Computed values

Compound & Symmetry & Case & Functional & Computed energy band gap [eV] & measured \\
\hline
AlB2-type tantalum diboride & - & (11-20) in-plane biaxial strain of -2% & DFT-r2SCAN & 0.00 & unstrained TaB2 (P6/mmm): band gap = 0 eV (metallic, no gap) \\
Al2PAs & P3m1, No. 156 & (0001) in-plane biaxial strain of +1.2% & GW (G0W0@PBE) & 2.39 & - \\
α-lithium oxide & - & +1.5% [001]/[110] shear strain & WC & 4.89 & unstrained Li2O (Fm-3m): band gap = 8.0 eV (single crystal) \\
LiScO2 (lithium scandate) & I4_1/amd, No. 141 & - & DFT-HSE06 & 5.73 & - \\
half-Heusler ZrCoSb & - & using the ZrCoBi cell parameters & DFT-r2SCAN & 1.18 & - \\
zinc-blende BeS & F-43m & at 6 GPa & GW (G0W0@PBE) & 4.28 & BeS (F-43m) at ambient pressure: band gap = 5.5 eV \\
ZB indium phosphide & - & at 3 gigapascals & DFT-PBE & 0.90 & InP (cubic (-43m), F-43m) at ambient pressure: band gap = 1.35 eV \\
hexagonal diamond silicon & - & - & r²SCAN+rVV10 & 0.57 & optical gap = 1.2 eV (4H, single crystal) \\